Within PBE0-D3(BJ)//ωB97X-D3(BJ), the gas-phase ligand-exchange reaction SiH3Br + AlH3 → SiH4 + AlH2Br (remark: not checked against measurements) is found to have a ΔHr(T = 298 K) of -77.7 kJ/mol.
A Ga atom (bonded to 4 O; 3.55 Å from the defect) at an O vacancy holding two H (charge +2; as one H on metal and a hydroxyl; the missing O was bonded to 1 In and 2 Ga; nearest metals Ga at 1.8 Å, Ga at 1.9 Å, In at 2.3 Å, Ga at 3.1 Å and Ga at 3.3 Å) in a-InGaO (In:Ga = 1:5) was studied in LAK on r²SCAN geometries (remark: such values missed their lab check; a learned potential made the glass), where its C_Q(⁷¹Ga) equals -25.7 MHz.